Within r2SCAN+rVV10, SnNa2Se3 (P2_1/c) is found to have a formation energy from the elements of -0.92 eV per atom.

Within r2SCAN meta-GGA, GaIr2CaSi (P4/nmm) is found to have a total magnetic moment per atom of 0.00 μB/atom.